Calculated properties

[harmonic transition-state theory on rev-vdW-DF2] CH₃CH₂CH₂CH(a) → CH₃CH₂CH₂C(a) + H(a) on the Si-terminated (112) face of the tetragonal polymorph of WSi₂ (remark: this method missed its lab check on barriers): log10 of the forward rate constant in s⁻¹ at 200 °C = 6.8, log10 of the forward rate constant in s⁻¹ at 300 °C = 8.0, log10 of the forward rate constant in s⁻¹ at 400 °C = 8.8, log10(k_rev/s⁻¹) at 300 °C, per site at unit coverages = 4.0
[CCSD(T)//ωB97X-D3(BJ)] the gas-phase dissociation CI3 → CI2 + I (remark: not checked against measurements): energy required to break the bond at T = 0 K = 1.80 eV
[ωB97M-V/SMD//B3LYP-D4] second transition state in the aqueous cleavage of the Hf-N bond of Hf(NH2)3-NHHf(NH2)3 (a cluster model of a nitrogen-rich nitride of Hf) by H3PO4, 3 further explicit waters, etchant at 1 mol/L, a path on which the metal first binds the new group; at this point: H transfer: WBI of the Hf–N bond to the leaving group = 0.77, partial charge on the central Hf from IAO population analysis = 1.66 e, leaving N atom charge (IAO) = -1.04 e
[PBEsol] otherwise H-covered Si(110), band of the antisymmetric Ge-H stretch of GeH3 bonded to Ge (one mode per cell) at the reacting site before the step GeH3* → GeH* + H2(g) (at two bonded surface atoms (Ge-GeH3 and Ge-H)), 1.3 nm² cell: avg. bond length (stretching bonds) = 1.539 angstrom